Calculations on Cs₂WCl₂F₄ [#12] with r2SCAN+U+rVV10 yield a field gradient Vzz (Cl) of 12.4 ×10²¹ V/m², a field gradient's asymmetry (Cl) of 0.07, a quadrupole coupling size (Cl) of 24.6 MHz, a highest NQR line (Cl) of 12.3 MHz, a field gradient Vzz (F) of 7.78 ×10²¹ V/m² and a field gradient's asymmetry (F) of 0.69.
Calculations on Sr₆Ge₂NF [#225] with r2SCAN+rVV10 yield a field gradient Vzz (F) of 0.00 ×10²¹ V/m².